Cu₂Zn [I4/mmm], +1% biaxial strain in the (001) plane; DFT (PBE); density of electronic states g(E) within roughly 0.2 eV on either side of the Fermi level: 0.303 states/eV per atom; average band velocity magnitude at EF: 11.17 10⁵ m/s; mean biaxial stress (tension positive): 0.158 GPa
TiMg₇ [Fm-3m]; r2SCAN+rVV10; net magnetic moment μ: 0.25 Bohr magnetons per atom
MgZn3Te4 [Amm2], +1.5% biaxial strain in the (001) plane, other dimensions held; PET-OMat-S (machine-learned potential); E_strain: 3.707 meV atom⁻¹; mean biaxial stress (tension positive): 1.232 GPa
GaAlSb2 [P3m1]; GW (G0W0@PBE); theoretical Eg^dir: 0.851 eV
AgCuCoO2 [Pnma]; PBE+U; a: 8.155 angstrom; lattice parameter b: 3.018 angstrom; lattice parameter c: 10.46 angstrom
alpha-CaF₂, +1% biaxial strain in the (001) plane; DFT (PBE); theoretical Eg^dir: 7.231 eV [expt.: unstrained CaF2 (fluorite, Fm-3m): smallest direct gap 11.7 eV (single crystal, Γ15-Γ1 interband transition, above exciton peak, reflection spectra)]
hcp Lu, +2% biaxial strain in the (0001) plane; DFT (r2SCAN); (0001) out-of-plane strain: -0.814 %
TaScN₂F₂ [P-4m2], on the lattice of YTaN2F2; SevenNet-0 (machine-learned potential) (remark: without LO-TO splitting); ω_max(Γ): 585 cm^-1
SnGe₂SiO₈ [Cmm2]; PET-MAD-S 1.6 (machine-learned potential); bulk modulus K: 243 GPa
SnFe₆LiGe₃ [R3m], -0.8% biaxial strain in the (0001) plane; MS2; net magnetic moment μ: 0.82 Bohr magnetons per atom
LiNO₂ [Imm2]; DFT (r2SCAN); average volume per atom: 9.9 Å³ per atom
MoWS₄ [P-6m2], +1% biaxial strain in the (0001) plane; PBE+D3(BJ); εs: 12.4
CoRh₆Mn [P-6m2], -1.2% uniaxial strain along [1-100]; DFT (PBE); a: 5.359 angstrom; lattice parameter c: 4.318 angstrom; ρ: 11.22 g cm⁻³; average distance from each atom to its closest neighbor: 2.647 angstrom; shortest Mn–neighbor distance in the first coordination shell: 2.652 angstrom; longest Mn–X distance (X = first-shell neighbor): 2.711 angstrom
CoHfGe [Pnma]; DFT (PBE); maximum local spin moment: 0.000 Bohr magnetons
Ni₉Co₃La₂P₇ [P-6]; DFT (PBE); maximum local spin moment: 0.000 Bohr magnetons
AgPdLi₂ [Fm-3m]; DFT (LDA); a: 5.916 angstrom; ρ: 7.320 g cm⁻³; average distance from each atom to its closest neighbor: 2.562 angstrom